With RPBE//rev-vdW-DF2, we obtain for the decomposition of adsorbed Al(acac)I into adsorbed AlI and adsorbed acetylacetonate on CoAl(110) with Al/Co termination (acac: acetylacetonate) (remark: a pose with a barely broken bond is lower; the saddle has no imaginary mode on a rigid slab; DFT didn't follow the whole path) an E$_{TS}$ − E$_{IS}$, with the adsorbed reactant as initial state of 1.73 eV. Calculations on thermal ALD, film: MoSi$_2$, starting surface: tetragonal MoSi$_2$(112), Si-terminated, pulse sequence: MoOCl$_4$, Si$_2$H$_6$ (doses: 10 Pa for 2 s then 100 Pa for 10 s, with 5 s purges) with a mean-field microkinetic model on RPBE//rev-vdW-DF2 (worse than guessing on published processes) (remark: this model missed its lab check; some by-products' volatility is assumed; saturation is unsure, as dense layers rebuild the surface; no growth of MoSi2, with solid SiO2 favoured; that may be false, as this functional puts deposition too far uphill) yield a net Mo GPC at 100 °C of -0.0096 atoms/nm² and a net Si GPC at 100 °C of -0.019 atoms/nm². Calculations on the reaction Ir(MeCp)(chd)* → Ir(cyclo[C(CH2)CHCHCHCH])(chd)* + H* on Ir(211) (chd: 1,3-cyclohexadiene) with harmonic transition-state theory on RPBE//rev-vdW-DF2 yield a log10 of the forward rate coefficient in s⁻¹ at 200 °C of -1.2, a log10 of the forward rate coefficient in s⁻¹ at 300 °C of 1.3, a log10 of the forward rate coefficient in s⁻¹ at 400 °C of 3.1 and a log10 of the fraction of gas-phase collisions with the surface that lead to reaction at 300 °C of -0.9. Calculations on a Ga atom (neighbours O at 1.82, 1.87, 1.94 and 1.97 Å; nearest metal Ga at 2.84 Å; 1.64 Å from the defect) at an O vacancy holding one H (charge 0; as H on metal; the missing O was bonded to 3 Ga; nearest metals Ga at 1.6 Å, Ga at 1.7 Å, Ga at 1.9 Å, Zn at 3.2 Å and Ga at 3.3 Å) in Ga-Zn-O in the amorphous phase (Ga:Zn at. ratio 5:1) with LAK on r2SCAN geometries (remark: a learned potential made the glass; this form is never the stable one in HSE06) yield a l = 0 component of the spin population in the atom's PAW augmentation sphere of 0.034 electrons, an α minus β p-electron population in the atom's PAW sphere of 0.034 electrons and a d component of the site-projected spin magnetisation (PAW sphere) of 0.013 electrons. Calculations on SrHfO$_3$ perovskite (epitaxial (001) film, in-plane biaxial strain of +2%, orthorhombic Pnma, pseudocubic a ≤ b, monodomain, 0 K, strain held fixed) with r2SCAN+rVV10 with PBEsol's Born charges and ε∞ (remark: not checked against measurements) yield an effective dielectric constant perpendicular to the film plane over a ±1 MV/cm field range of 25.8, an induced polarization along the film normal at E = 1 MV/cm of 2.20 μC/cm2 and a dielectric energy storage density under a field of 1 MV/cm perpendicular to the film of 1.10 J/cm³. With rev-vdW-DF2, we obtain for a single H-for-Si substitution in the top atomic layer of the Si-terminated (112) facet of tetragonal-phase WSi$_2$ (H sits at the side of the vacancy, whose formation is included) (remark: this method missed its lab check on pure metals) a substitution energy (H taken from gaseous ½ H2, Si returned to solid Si) of 0.38 eV and a ΔE$_{seg}$ (this site minus the equivalent site at 4.4 Å depth) of -1.83 eV. Calculations on an O atom (bonded to 1 In and 3 Zn; 2.70 Å from the defect) at an O vacancy holding two H (charge +2; as one H on metal and a hydroxyl; the missing O was bonded to 2 In, 1 Ga and 1 Zn; nearest metals Ga at 2.0 Å, In at 2.2 Å, Zn at 2.5 Å, In at 2.5 Å and Zn at 3.2 Å) in amorphous InGaZnO4 with LAK on r2SCAN geometries (remark: such values missed their lab check; a learned potential made the glass) yield a ¹⁷O QCC (C_Q) of -2.26 MHz. With r2SCAN+rVV10, we obtain for the band of the twist of NH2 bonded to Al and N (mixed with the rock of NH2 bonded to Al and N; one mode per cell) at the reacting site after the step N2H4(g) → N2H3* + H* (at two bonded surface atoms (bare Al and bare N)) on clean AlN(10-10) (lateral cell size 1.2 nm²) (remark: the product may have lower forms) a ν̃_harm of 1264 cm-1. With r2SCAN+rVV10, we obtain for the Wulff shape of brookite (Pbca) TiO2 (long axis a, with water at a chemical potential of -1.0 eV from a free molecule's energy at 0 K, built from the faces (001), (010), (100), (111), (210)) (remark: not checked against measurements) an area share of the (210) faces of 24 %, an area share of the (111) faces of 33 %, an area share of the (001) faces of 20 %, an area share of the (010) faces of 7 % and an area share of the (100) faces of 16 %. Calculations on gaseous Ti(MeCp)I3⁺ (doublet, rearranged, cation of: triiodo(methylcyclopentadienyl)titanium) with ωB97X-D3(BJ) yield a d$_{min}$(Ti–C) of 2.277 Å and a d$_{min}$(Ti–I) of 2.483 Å. With PBE0-D3(BJ)/SMD//B3LYP-D4 with no outer waters and a literature proton hydration energy, we obtain for the aqueous half-reaction [Ni(OH)(H2O)5]²⁺ + e⁻ ⇌ [Ni(OH)(H2O)5]⁺ (remark: the same calculation in ωB97M-V/SMD missed its lab check; the method's mean absolute error on like measurements is 0.38 V; a ligand is largely a radical, so the oxidation state is only formal) a standard reduction potential vs. SHE of 2.09 V. With optB88-vdW//r2SCAN+rVV10, we obtain for the reaction H2 → H* + H* (with one H going to the surface's N) on bare cubic TaN(100), distorted (lateral cell area: 1.54 nm²) (remark: not checked against measurements; a structure isn't fully relaxed; its electronic state is in doubt; the ideal slab's distortion is peculiar to this cell) an E(adsorbed products) − E(separated reactants) of -0.34 eV. With r²SCAN, we obtain for the (101) twin boundary in monoclinic HfO$_2$ (remark: from thin grains and few k-points, so it can be tenths of an eV off) a highest occupied level relative to the bulk VBM of -0.02 eV and a lowest unoccupied level relative to the bulk CBM of 0.15 eV. Calculations on the reaction CH2CHCH* → CHCHCH* + H* on Co(0001) with optB88-vdW//rev-vdW-DF2 (remark: not checked against measurements) yield a reaction energy for separately adsorbed reactants and products of -0.07 eV. Calculations on a Ga atom (bonded to 4 O; 3.74 Å from the defect) (the lower in coupling of 2 such) at an O vacancy holding one H (charge +1; as H on metal; the missing O was bonded to 1 In and 2 Zn; nearest metals Zn at 1.8 Å, Zn at 1.9 Å, In at 2.8 Å, Zn at 2.8 Å and Zn at 3.3 Å) in amorphous multicomponent oxide with In, Ga and Zn cations in a mole ratio of 1:1:2 with r²SCAN (remark: such values missed their lab check; a learned potential made the glass) yield a ⁷¹Ga C_Q of -13.8 MHz and a quadrupolar asymmetry of 0.60. With HISS, we obtain for an interstitial O$_2$ molecule in 2:1:3 amorphous In-Ga-Zn oxide (ratio In:Ga:Zn) (at a site beside a void where it rests at charge 0 as a triplet O2 molecule, with O bonded to Zn at 2.32 Å, and O bonded to Zn at 2.35 Å) (remark: a learned potential made the glass; not checked against measurements, and a related check on crystals missed; one site in one model) a transition level ε(−/2−) measured down from the CBM of 1.30 eV.